Calculated properties

With r²SCAN+rVV10 shifted to the HSE06 gap, we obtain for monoclinic ordered GeSe0.5S0.5 in P21/m a refractive index at 589 nm for light polarized along b of 4.13, a principal index of refraction at λ = 589 nm with vibration direction 26° from c of 4.16 and a 589 nm refractive index along an indicatrix axis inclined at 27° to a of 4.50.

With r²SCAN+rVV10, we obtain for triclinic C9H9FN2O in P-1 a ⟨q_Bader⟩(C) of 0.29 e, a ⟨q_Bader⟩(H) of 0.12 e, a ⟨q_Bader⟩(O) of -1.24 e, a ⟨q_Bader⟩(N) of -0.85 e and a ⟨q_Bader⟩(F) of -0.70 e.

Calculations on Ba4IrAuBr2 in P2/m with r²SCAN+rVV10 yield a Fermi-level DOS including spin-orbit effects of 0.70 per eV per atom.

With r2SCAN, we obtain for orthorhombic scandium rhodium silicide (ScRh2Si) in Cmcm a free-carrier plasma frequency of 3.86 eV, an rms electron group velocity at EF of 4.47 ×10⁵ m/s, a resistivity–mean free path product (ρλ) of 15.7 ×10⁻¹⁶ Ω m², a minimum unscreened plasma frequency of 3.73 eV, a highest plasma frequency ωp in any direction of 4.09 eV and a product of resistivity and electron mean free path along the most favourable axis of 14.8 ×10⁻¹⁶ Ω m².

With r2SCAN, we obtain for hexagonal Pu-Ag-Sn compound PuAgSn in P63/mmc a shortest Ag–Sn bond length of 2.87 Å and a nearest-neighbour spacing d(Pu–Pu) of 3.30 Å.

Calculations on tetragonal cobalt iron aluminum oxide (CoFeAlO4) in P41 with r²SCAN+U yield a 2p orbital population per O atom (occupied states) of 5.2 and a centre of gravity of the occupied O 2p states with respect to the top of the valence band of -3.89 eV.

With r2SCAN, we obtain for orthorhombic Ca-Y-Pt compound CaY3Pt2 in Pmc21 a formation energy from the elements of -0.94 eV/atom.

Calculations on orthorhombic strontium aluminum silicide (Sr2Al3Si) in Pmm2 with r2SCAN yield a formation energy from the elements of -0.38 eV/atom.

With r2SCAN, we obtain for monoclinic B6Na2O11Zn in C2/c a ⟨q_Bader⟩(Na) of 0.90 e, a ⟨q_Bader⟩(Zn) of 1.36 e, a ⟨q_Bader⟩(B) of 2.43 e and a ⟨q_Bader⟩(O) of -1.61 e.

Calculations on Nb4Cr3Ru in Pmmm with r2SCAN yield a Re(ε) at 633 nm of 9.6 and an Im(ε) at 633 nm of 33.

Calculations on orthorhombic Cl2F2HgK2 in Pbam with r2SCAN yield a formation energy from the elements of -2.03 eV/atom.

With r²SCAN+rVV10, we obtain for triclinic C20H18N4O15P2V4 in P-1 a TCW of -3.4 K.

With r²SCAN+rVV10, we obtain for monoclinic INb2Te6 in P21/c a volume per atom of 31.2 Å³ per atom.

Calculations on half-Heusler TiCoAs in F-43m with r2SCAN yield a bulk modulus divided by modulus of rigidity of 1.77, a longitudinal elastic wave velocity (vl) of 6.66 km s⁻¹, a transverse elastic wave velocity vt of 3.78 km s⁻¹, a vm of 4.20 km s⁻¹, a θD of 515 K and a κ_min of 1.3 W m⁻¹ K⁻¹.

Calculations on CaCo2(PO4)2 in C2/c with r²SCAN+U yield an elastic modulus c11 of 134 GPa, an elastic modulus c12 of 80.7 GPa, an elastic modulus c13 of 87.3 GPa, an elastic modulus c22 of 133 GPa, an elastic modulus c23 of 53.3 GPa and an elastic modulus c33 of 118 GPa.

With r2SCAN, we obtain for orthorhombic Sr-Cu-Ga compound SrCu2Ga5 in Immm a bulk resistivity times mean free path along the axis where the product is largest of 18.2 ×10⁻¹⁶ Ω m².